Simulation summary

Task: estimate the DFT-r2SCAN result for cleavage on the (0001) plane of VSi2 [P6222] (C40 structure, cut between atomic planes 2.11 Å apart, with V and Si outermost on both sides) (remark: r2SCAN probably overstates the clean faces' magnetism).
Answer: normal traction Tn at rigid opening δ = 0.15 Å 22.4 GPa, normal traction Tn at rigid opening δ = 0.3 Å 34.4 GPa, normal traction Tn at rigid opening δ = 0.45 Å 38.6 GPa, normal traction Tn at rigid opening δ = 0.51 Å 39.0 GPa, normal traction Tn at rigid opening δ = 0.6 Å 38.3 GPa and normal traction Tn at rigid opening δ = 0.8 Å 32.8 GPa

Q: What does DFT-r2SCAN give for interstitial H in amorphous In-Sn-Zn oxide (In:Sn:Zn = 1:1:1) (mean over O sites bonded to 2 In + 2 Zn) (remark: a learned potential made the glass; not checked against measurements)?
A: The energy referenced to the average over O sites, charge +1 is -0.12 eV.

Task: estimate the harmonic transition-state theory on RPBE//rev-vdW-DF2 result for the reaction Ir(EtCp)(cod)* → Ir(cyclo[C(CHCH3)CHCHCHCH])(cod)* + H* on Ir(211) precovered with 7.7 O per nm² (1.82 nm² cell, cod: 1,5-cyclooctadiene) (remark: may be too fast, as any rise to the separated fragments isn't counted).
Answer: log₁₀ of the forward rate constant kf (s⁻¹) at 200 °C 0.5, log₁₀ of the forward rate constant kf (s⁻¹) at 300 °C 2.7 and log₁₀ of the forward rate constant kf (s⁻¹) at 400 °C 4.2

Q: What does DFT-r2SCAN give for a scandium–tantalum defect pair (Sc(Hf)–Ta(Hf)) in hafnium(IV) oxide [Pca21, #29] (lowest formation energy configuration for each q) (remark: not checked against measurements)?
A: The relaxation volume at charge +1, Fermi level at the top of the valence band is -2.6 Å3 and the V_rel (q = +1, EF = CBM) is -0.8 Å3.

Task: estimate the r2SCAN+rVV10 result for Mg2 cluster on Cu(100) (lowest total energy among the structures sampled, no cluster-surface reaction) (remark: this method missed its lab check).
Answer: cluster binding energy per atom vs. separated adatoms on the surface (positive = bound) 0.06 eV, energy required to detach a single atom from the cluster onto the bare surface as an isolated adatom 0.13 eV, energy per atom above the bulk-metal reference -0.29 eV and cohesive energy per atom of the adsorbed cluster, including its bonding to the surface, vs. free atoms (positive = bound) 2.11 eV

Task: estimate the r2SCAN+rVV10 result for rutile SnO2 with 3.1 substitutions per nm² (2 Br for one O) on its originally clean (110) facet (cell area 1.29 nm²) (remark: sensitive to the slab's thickness).
Answer: change in vacuum level on surface modification, aligned to the potential in the slab interior 0.04 eV

Q: What does B3LYP-D4/C-PCM give for Zr-N cleavage by aqueous HF2⁻ etchant on surface-oxidized Zr nitride (surface cluster model ZrF3-NH2) (3 additional explicit water molecules, 1 M etchant, pathway in which the metal first binds the incoming group) (remark: this method missed its lab check; the metal has fewer neighbors than in many solids, so may react far more easily than its film; the metal may hold too few waters; ωB97M-V's barriers on metals are below measured ones)?
A: The G(top) − G(bottom) at 25 °C for the two points that set the ωB97M-V barrier is 46.9 kJ mol⁻¹.

Task: estimate the DD-RSH-CAM result for Sr on As's site in As2Se3 [C2/m] (on the 4i site with 3 Se neighbours at a mean 2.47 Å) (remark: this method missed its lab check).
Answer: max. stable charge state q 0.00 e and lowest stable defect charge state -1 e

Q: What does harmonic transition-state theory on optB88-vdW//rev-vdW-DF2 give for the reaction cyclo[C(CH2CH3)CH2CH2CHCH]* → EtCpH* + H* on Rh(100) (EtCpH: 1-ethylcyclopentadiene) (remark: the same calculation in rev-vdW-DF2 missed its lab check on barriers)?
A: The log₁₀ of the forward rate constant kf (s⁻¹) at 200 °C is 10.8, the log₁₀ of the forward rate constant kf (s⁻¹) at 300 °C is 11.1, the log₁₀ of the forward rate constant kf (s⁻¹) at 400 °C is 11.3 and the lg(k_rev/s⁻¹) at 300 °C, site-normalised, unit coverages is 6.8.

Q: What does DFT-r2SCAN give for a tin–hydrogen defect pair (Sn(In)–H(i)) in ZB indium monophosphide (charge 0, C3v symmetry, local vibrational mode: the highest of 4, mainly a stretch of P-H)?
A: The vibrational frequency in the harmonic approximation is 2216 cm⁻¹, the ω_harm (64-site cell, 1 k-point) is 2195 cm⁻¹ and the harmonic vibrational frequency of the deuterated defect (H → D) is 1588 cm⁻¹.

Q: What does HSE06 on r2SCAN+rVV10 geometries give for polar orthorhombic (Pca21) HfO2 with Be on 3.12% of the cation sites and compensating vacancies on 1.56% of the O sites (clamped to the polar phase's (001) plane at +2% biaxial strain, in its own lowest orientation, one quasi-random Hf31BeO63 cell) (remark: not checked against measurements)?
A: The theoretical bandgap (counting any defect levels) is 5.49 eV.

Task: estimate the DFT-r2SCAN result for tantalum trialuminide [I4/mmm, #139] (D0₂₂, (001)[110] shear, other stress components relaxed) (remark: not checked against measurements; in r2SCAN an instability sets in before the peak).
Answer: shear strain (engineering) at peak stress 24.5 %